Computed values

At the GW (G₀W₀@PBE) level, Ca$_{2}$AsI (P3m1) (+3.38% shear strain between [0001] and [1-100]) shows a theoretical direct gap E$_{g}$,dir of 2.958 eV.
At the PBEsol level, RbKC2 (Pmm2) shows an atomic volume of 25.3 Å3/atom.
At the WC level, ordered Sn$_{0.25}$Ge$_{0.75}$S (Pmmm) shows a mean density of states in a window of roughly ±0.2 eV centred on E$_{F}$ of 0.030 states/eV per atom.
According to rVV10, C8H8N2Se2 (C2/c) (at 3 GPa) has a unit cell dimension a of 9.250 Å, a b-axis length of 12.48 Å, a c lattice constant of 7.835 Å, a theoretical density of 2.433 g/cm^3 and an average nearest-neighbor distance of 1.192 Å.
According to LAK, Pt$_{7}$Zr$_{4}$Ge$_{6}$ (Im$\bar{3}$m) (at 2.5 GPa) has a theoretical band gap of 0.00 eV.
At the r2SCANh+SOC level, cubic PbZrO3 (Pm-3m) shows a photon energy at which the absorption coefficient reaches 10 μm⁻¹ of 3.839 eV, a reflectance at 589 nm of 19.23 %, a n(589 nm) of 2.562, an extinction coefficient at 589 nm of 0.000, a n(193 nm) of 2.596 and an extinction coefficient at 193 nm of 1.634. Experiment gives PbZrO3 (Pbam) a refractive index of 2.16 (at 589 nm, least principal value).
According to PBEsol, PbSi$_{5}$ (Fmm2) has a formation energy per atom of 0.28 eV/atom.
At the BEEF-vdW level, ZnRbP (P$\bar{6}$m2) shows an atomic volume of 27.6 Å3/atom.
According to mBJ, CuLaF$_{6}$ (R$\bar{3}$m) has a theoretical band gap of 3.26 eV.
At the PBEsol level, ordered Sn$_{0.2}$Si$_{0.8}$ (I$\bar{4}$m2) (+1% biaxial strain in the (001) plane) shows a strain energy per atom of 1.891 meV per atom and a mean biaxial stress (tension positive) of 1.331 GPa.
According to HSE06, MnK$_{3}$Cl$_{5}$ (I4/mcm) has an atomic volume of 29.6 Å3/atom.
According to PBEsol, AlZn$_{2}$NO$_{2}$ (Cmc2$_{1}$) has an incompressibility of 159 GPa.